With r2SCAN + Boltzmann transport, we obtain for D022 Al3Ti in I4/mmm (D022 structure) (remark: this method missed its lab check) an a-axis phonon-limited resistivity at 295 K of 9.16 uOhm cm, a phonon-limited electrical resistivity along c at 295 K of 9.94 uOhm cm and a direction-averaged phonon-limited resistivity at 295 K of 9.41 uOhm cm.
Calculations on gaseous IrHCl2⁻ (doublet, anion of: dichlorohydridoiridium) with ωB97X-D3(BJ) yield a vibrational wavenumber in the harmonic approximation (mode 1 out of 6, lowest first) of 97 1/cm, a vibrational wavenumber in the harmonic approximation (mode 2 out of 6, lowest first) of 120 1/cm, a vibrational wavenumber in the harmonic approximation (mode 3 out of 6, lowest first) of 333 1/cm, a vibrational wavenumber in the harmonic approximation (mode 4 out of 6, lowest first) of 334 1/cm, a vibrational wavenumber in the harmonic approximation (mode 5 out of 6, lowest first) of 504 1/cm and a vibrational wavenumber in the harmonic approximation (mode 6 out of 6, lowest first) of 2440 1/cm.
Calculations on an N atom (in C8H25HfN4; bonded to H, 2 C and Hf) of reacted Hf(NMe2)4 (turned into C8H25HfN4 (with H from the slab, on O and Ti)) on hydroxylated anatase TiO2(001), with 4.7 terminal OH per nm² (coverage 0.78 per nm²) with r2SCAN ΔSCF on r2SCAN+rVV10 geometries (remark: its lab check passed, but had no case like this; the real surface's full reconstruction is left out; other products may be lower) yield a N 1s binding energy (referenced to the vacuum level of the adsorbate-free surface, calibrated to one measured line) of 405.10 eV.
With rev-vdW-DF2, we obtain for MoF4 adsorbed on Si-terminated Mo3Si(110) (remark: this method missed its lab check; a bond is so stretched that an adsorbate may be little more than its pieces) a chemisorption or physisorption energy (negative if bound) of -3.41 eV and a formation energy w.r.t. Mo(s) + HF(g) + H$_2$(g) of -3.04 eV.
Calculations on the reaction O-H* + HfCp(NMe2)3 → O-Hf(C5H5)(NMe2)2* + HNMe2 (HfCp(NMe2)3 = (cyclopentadienyl)tris(dimethylamido)hafnium) on β-Si$_3$N$_4$(0001) surface terminated with 6.0 OH nm⁻² and 6.0 NH nm⁻² (in-plane cell area 1.50 nm²) with rev-vdW-DF2//r2SCAN+rVV10 (remark: not checked against measurements; the gaseous product is hardly bound there; the slab has a lower form) yield a ΔE$_r$ for forming the adsorbed products from the non-interacting reactants of -1.24 eV.
Calculations on tetrakis(dimethylamido)hafnium adsorbed on a full inhibitor layer of acetylacetone (enol) (bound by Hacac → C5H7O2* + ½ H2; 2.7 per nm²), less one molecule per cell, on Co(0001) (clean surface) (1.47 nm² slab cell, gas phase at 10 Pa) with transition-state theory on r2SCAN+rVV10 (remark: not checked against measurements; with estimated vibrations) yield a log10 θ$_{eq}$ of the intact molecule at 250 °C, neglecting reactions of -12.2.
With HSE, we obtain for N_O in amorphous In-Ga-Zn-O (In:Ga:Zn = 1:2:1) (average over sites) (remark: a learned potential made the glass; not checked against measurements, and a related check on crystals missed; a single hole may be bound too weakly) a correlation energy U of 0.06 eV.
Calculations on the reaction O-[C3H7Cl2Si]* + Hf(NMe2)4 → O-Hf(NMe2)3* + [C3H7Cl2Si]NMe2* (Hf(NMe2)4 = tetrakis(dimethylamido)hafnium) at a full inhibitor layer of trichloro(propyl)silane (bound by Si(nPr)Cl3 + H* → SiC3H7Cl2* + HCl; 2.5 per nm²) on amorphous HfO2 with 6.7 OH per nm² (1.19 nm² cell) with optB88-vdW//r2SCAN+rVV10 (remark: not checked against measurements; one patch of a glass that a learned potential made; other bonds change too) yield a ΔE$_r$ for forming the adsorbed products from the non-interacting reactants of -0.41 eV.
With r2SCAN+rVV10, we obtain for aluminum (111) surface, bare before adsorption, with 14.5 × 10¹⁴ Br atoms/cm² adsorbed (0.83 nm² slab cell) (remark: a rebuilt layer, which a real surface needn't reach) an average Bader effective charge of introduced Br bonded to 2 Al, at least one at a height exceeding 0.6 Å above that Br of -0.82 e and a mean length of the bonds from added Br to its Al neighbours (2 bonded, one or more over 0.6 Å higher than the Br) of 2.526 angstrom.
Calculations on the gas-phase reaction between RhCl(CO)$_2$ and atomic H yielding Rh(CO)$_2$ and HCl by abstraction with transition-state theory with Eckart tunneling on ωB97M-V//ωB97X-D3(BJ) (remark: not checked against measurements; in ωB97M-V at 300 °C it's limited by collisions, so only an upper bound; part of the path wasn't followed, so the barrier may be higher; overstated, as the saddle lies below the reactants) yield a base-10 logarithm of the limiting high-pressure rate constant k$_∞$ in cm³ molecule⁻¹ s⁻¹ at 100 °C of -8.7, a base-10 logarithm of the limiting high-pressure rate constant k$_∞$ in cm³ molecule⁻¹ s⁻¹ at 200 °C of -8.6, a base-10 logarithm of the limiting high-pressure rate constant k$_∞$ in cm³ molecule⁻¹ s⁻¹ at 300 °C of -8.6 and a base-10 logarithm of the limiting high-pressure rate constant k$_∞$ in cm³ molecule⁻¹ s⁻¹ at 400 °C of -8.5.
With HSE, we obtain for an O vacancy decorated with 2 F near the interface of amorphous SiO$_2$ on amorphous InGaZnO$_4$ (model no. 2) (z = 5.7 Å into amorphous SiO$_2$, with z = 0 at interface 1) (remark: one site in one model; shallow levels aren't counted) a charge state stable throughout the band gap of amorphous InGaZnO$_4$ of 0.00 e.
Calculations on the reaction Co(tmeda)Cl* → Co(tmeda)* + Cl* on Al/Co-terminated CoAl(110) (tmeda: tetramethylethylenediamine) with harmonic transition-state theory on r2SCAN+rVV10//rev-vdW-DF2 (remark: the same calculation in rev-vdW-DF2 missed its lab check on barriers; the energy of spin polarization is rev-vdW-DF2's; the program warned about an electronic state; may be too high, as its change with spin is borrowed; the slab's lower magnetic state isn't used) yield a log10 of the forward rate constant in s⁻¹ at 200 °C of 11.4, a log10 of the forward rate constant in s⁻¹ at 300 °C of 11.6, a log10 of the forward rate constant in s⁻¹ at 400 °C of 11.8 and a base-10 logarithm of the per-site reverse rate constant in s⁻¹ at 300 °C and unit coverages of 5.3.
With r²SCAN, we obtain for As substituting for Si at the (211) twin boundary in C11b MoSi2 (substituting for Si 2.0 Å from the boundary plane, one solute atom per 0.85 nm²) (remark: not checked against measurements) a segregation energy relative to a substitutional site in bulk MoSi$_2$ (negative = favorable segregation) of 0.07 eV.
With LAK with a full core hole on r2SCAN geometries, we obtain for an O atom (neighbours Zn at 1.88 Å (which has 4 O), Ga at 1.90 Å (4 O), Zn at 1.96 Å (4 O), Zn at 2.04 Å (4 O)) in amorphous indium gallium zinc oxide with an atomic ratio of In:Ga:Zn = 5:1:3 (no defects, quench #2, broadening = 1 eV, energy calibrated to expt. ZnO peak) (remark: not checked against measurements; a learned potential made the glass) an O K-edge σ$_{abs}$ at peak 1 of 3 of 1.28 Mb, an O K-edge XAS peak cross-section (peak 2 of 3) of 0.47 Mb and a photoabsorption cross-section σ at the 3rd of 3 O K-edge peaks of 0.38 Mb.
With a mean-field microkinetic model on optB88-vdW//rev-vdW-DF2 (worse than guessing on published processes), we obtain for thermal ALD of RuSi on Ru/Si-terminated CsCl-type RuSi(110) from RuH2(PF3)4, then SiHCl3, then H2 (doses: 10 Pa for 2 s then 100 Pa for 10 s then 100 Pa for 10 s, with 5 s purges) (remark: this model missed its lab check; growth from the precursor alone may be false; some by-products' volatility is assumed; self-limited growth, off the film's composition, with solid RuP favoured; the precursor alone deposits more if its residues can form a compound; growth that counts as self-limited may still rise with the dose) a net Ru deposition per ALD cycle at 400 °C of 12 atoms/nm² and a net Si deposition per ALD cycle at 400 °C of 1.8 atoms/nm².
With r2SCAN+rVV10, we obtain for one Ar atom in densified non-crystalline SiO$_2$ (at rest in the lowest-energy site of one cell, centered 2.99 Å from the nearest atom of the pristine glass, shortest contact Ar–O 3.03 Å) (remark: the glass is a bond-switching model) a net Bader charge of the argon atom of 0.00 e, a max. atomic displ. (host atoms) of 0.06 angstrom and an energy cost of deforming the glass of 0.01 eV.
Calculations on an O atom (bonded to 1 In and 3 Zn at 1.97 to 2.17 Å) in non-crystalline InGaZnO$_4$ formed by cooling at 3 kelvin per picosecond (undefected host, quenched structure no. 7) with r2SCAN with semicore states (remark: such values missed their lab check; a learned potential made the glass) yield a ¹⁷O quadrupolar coupling constant C_Q of -2.44 MHz.
With RPBE ΔSCF on r2SCAN+rVV10 geometries, we obtain for a C atom (in C3H7Si; bonded to 2 H and 2 C) of reacted Si(nPr)Cl3 (split into C3H7Si (on Mo) and 3 × Cl (on Mo)) on bare Mo(110) slab (surface coverage 0.89 nm⁻²) (remark: not checked against measurements; other products may be lower; a charge-transfer final state, so the main line may lie higher) a core-level C 1s binding-energy shift (relative to C bonded to 2 H and 2 C in gaseous Si(nPr)Cl3, after adding the adsorbate-free surface's work function) of -1.74 eV.
With r2SCAN-D4//PBE0-D3(BJ), we obtain for the gas-phase reaction SiI3OCH(CH2N(CH3)2)(CH3) → SiI3OCH(CH2NCH3)(CH3) + CH3 (remark: not checked against measurements; a species has a lower, rearranged form) a reaction enthalpy Δ$_r$H at T = 298 K of 258.3 kJ mol⁻¹.
Calculations on SiMe3(NEt2) adsorbed on W(110), with half a layer of O in threefold hollows (2×1) (not dissociated, surface concentration 0.88E14 cm-2) with r2SCAN+rVV10 (remark: not checked against measurements) yield an E$_{slab}$+ads − E$_{slab}$ − E$_{ads}$,free of -0.95 eV.
With PBE0-D3(BJ)//ωB97X-D3(BJ), we obtain for dissociative ionization of gaseous ZrCl$_4$(PH$_3$) into ZrCl$_3$(PH$_3$) + Cl⁺ + 2 e⁻ by electron impact (remark: not checked against measurements) a minimum energy thermochemically required for the reaction at 0 K of 17.61 eV.
Calculations on NiAs-type nickel bismuthide (single-crystalline, (11$\bar{2}$0) top surface, in-plane current with I ⟂ [0001], specularity parameter p = 0 at all surfaces) with r2SCAN + a Boltzmann size-effect model (remark: not checked against measurements; its bulk resistivity comes from a calculation that missed its lab check) yield an electrical resistivity as a 5 nm thin film at 295 K of 19.1 uOhm cm, an electrical resistivity as a 10 nm thin film at 295 K of 14.2 uOhm cm and an electrical resistivity as a 20 nm thin film at 295 K of 11.6 uOhm cm.
With r2SCAN + one-dimensional multiphonon theory with HSE06 coupling, we obtain for a vacancy of Ga in zinc-blende GaAs in F-43m (net spin 1 μB at charge -2 and 0 μB at charge -3) (remark: from an extrapolated curve; other routes probably dominate; such values missed their lab check badly, and real capture can be far faster) a σ$_p$ (direct multiphonon, 300 K, q = -3) of 8.8e-21 cm².
Calculations on CH$_2$CH(O)CH$_2$NC(ads) → CH$_2$CHCH$_2$NC(ads) + O(ads) on Ni-terminated δ-Ni$_2$Si(100) (axes b < a < c) with optB88-vdW//rev-vdW-DF2 (remark: not checked against measurements) yield an energy change of the surface reaction, each species adsorbed on its own of -0.72 eV.
Calculations on the reaction Zr* + 4 F* + 4 HI(g) → Zr vacancy + ZrI4(g) + 4 HF(g) at a top Zr atom (originally bonded to already come out onto the surface, 6.4 Å from its site, and has 6 F) on ZrO$_2$($\bar{1}$11) (monoclinic, fluorinated surface, 18.0 F/nm²) (1.33 nm² cell of a rebuilt version of the surface) with rev-vdW-DF2//r2SCAN+rVV10 (remark: r2SCAN+rVV10 missed its lab check on which materials etch; the surface has many rebuilt forms, and lower ones may exist; the surface is metastable, as it has a lower form) yield a total reaction energy per atom removed of 3.33 eV.
With r²SCAN, we obtain for Ag in an interstitial position in InAl$_7$N$_8$ in Cm, No. 8 (alloy with an ordered atomic arrangement) (remark: this charge state isn't settled) a Bader charge on Ag for defect charge state q = +2 of 0.28 e.
With TASK on r2SCAN geometries, we obtain for In-doped Si$_3$Ge (P-4m2, 1.56% of Ge sites substituted, 1.9×10²⁰ cm⁻³) (chemically ordered alloy, periodic neutral impurities, r2SCAN lattice of the undoped host, spin-orbit coupling neglected) (remark: not checked against measurements) a band-unfolding weight on the Fermi surface of 68 %, an indium admixture in the band at the Fermi energy of 5.1 % and a host band weight on the substitution site before doping (at the Fermi surface) of 0.6 %.
Calculations on gaseous HfF4(NMe3)⁻ (doublet, anion of: tetrafluoro(trimethylamine)hafnium) with ωB97X-D3(BJ) (remark: the ion is at best metastable) yield a zero point energy (ZPE) of 3.553 eV.
With B2GP-PLYP-D3(BJ)//ωB97X-D3(BJ), we obtain for gaseous Ir(PF3) (name: (trifluorophosphine)iridium) (remark: not checked against measurements; includes a large, rough spin-orbit shift; spin-contaminated) an electron affinity at the fixed neutral geometry of 1.20 eV.
With LAK on r2SCAN geometries, we obtain for an O atom (bonded to 4 Zn; 2.97 Å from the defect) at an O vacancy holding one H (charge +1; as H on metal; the missing O was bonded to 4 Zn; nearest metals Zn at 1.8 Å, Zn at 1.8 Å, Zn at 2.4 Å, Zn at 2.9 Å and Zn at 3.1 Å) in amorphous In-Zn oxide (In:Zn = 1:5) (remark: such values missed their lab check; a learned potential made the glass; the sign means little, as η is near 1) a ¹⁷O quadrupolar coupling constant C_Q of 1.68 MHz.
With ωB97M-V//ωB97X-D3(BJ), we obtain for the gas-phase dissociative electron attachment e⁻ + GaCl2(OPh) → GaCl2⁻ + OPh (remark: not checked against measurements) a minimum energy thermochemically required for the reaction at 0 K of -0.24 eV.
With harmonic transition-state theory on RPBE//rev-vdW-DF2, we obtain for the surface reaction Hf(NH$_2$)Cl$_3$(ads) + H(ads) → Hf(NH$_2$)Cl$_2$(ads) + HCl(ads) on Hf/N-terminated HfN(100) (remark: the program warned about an electronic state; freeing the products takes more than this barrier; a much lower path may exist; probably too high; only an estimate, as no saddle converged; a reactant or product has no intact minimum) a base-10 logarithm of the per-site forward rate constant in s⁻¹ at 200 °C and unit coverages of -18.2, a base-10 logarithm of the per-site forward rate constant in s⁻¹ at 300 °C and unit coverages of -12.4 and a base-10 logarithm of the per-site forward rate constant in s⁻¹ at 400 °C and unit coverages of -8.3.